According to r2SCAN+D3(BJ), the (100) surface of In2AlSb2As (Imm2) (8.8 Å film) has a CBM depth below vacuum of 3.85 eV.